Simulation summary

Formula; Method; Result
tin monosulfide/WTeS bilayer; r2SCAN+rVV10 with HSE06 band edges; conduction band lineup (SnS measured from WTeS) 1.281 eV
tin monosulfide/zirconium nitride bromide bilayer; r2SCAN+rVV10 with HSE06 band edges; conduction band lineup (SnS measured from ZrNBr) 1.486 eV